Task: estimate the DD-PBE0 on HSE06 geometries result for substitutional Nb on the Zr site neighboring a F interstitial defect (Nb<sub>Zr</sub>–F<sub>i</sub>) in monoclinic ZrO<sub>2</sub> (P2<sub>1</sub>/c) (charge -1, spin 1/2, about C1 symmetry, nucleus: Zr with 7 O at 2.04 to 2.30 Å, 3.8 Å from the atom with the most spin) (remark: not checked against measurements).
Answer: ⁹¹Zr quadrupole coupling constant C<sub>Q</sub> -28.4 MHz